DFT results

- Ba3Sc2Bi4 in C2/m: DFT (r2SCAN) lowest optical phonon at the zone centre (negative if imaginary) 38.98 cm⁻¹
- HfNbSn(001) surface in I4/mmm, 7.6 Å thick film: hybrid DFT (HSE06) work function 3.9 eV
- Ca2PtPd in Fm-3m, (110) surface, 7.3 Å film: DFT (r2SCAN) mean distance to the nearest neighbour 2.939 Å, distance between the film's outermost nuclei 5.016 Å, shortest distance between two atoms 2.865 Å
- Sr6Sn2O in P-3m1: DFT (PBEsol) lattice constant a 7.300 Å, lattice constant c 6.021 Å, density 4.656 g/cm³, mean distance to the nearest neighbour 2.787 Å, mean distance from Sr to its nearest neighbour 2.548 Å
- Al2B5N7 in Cm, substitutional tin on the aluminum site, substitution level 1/6: DFT-LDA (remark: doubtful: the cells may differ in a second way, such as a distortion that only some of them made, so their differences needn't come from the stated change) computed widest gap near the Fermi level 1.116 eV, computed gap between filled and empty levels 0.000 eV
- ordered Ta0.375Nb0.625(110) surface in P4/mmm, 11.6 Å thick film: DFT (r2SCAN) density of states within about 0.2 eV of the Fermi level 1.349 states/eV per atom
- silver tetrathiophosphate in Pmn2_1, substitutional selenium on the silver site (site 1 of 2), substitution level 1/12: MGGAC net spin moment of the cell 0.998 μB, largest spin moment on one atom 0.308 μB
- Sc3BiTe2(100) surface in I4/mmm, 8.3 Å thick film: DFT (r2SCAN) mean distance to the nearest neighbour 2.894 Å, distance between the film's outermost nuclei 6.980 Å, shortest distance between two atoms 2.808 Å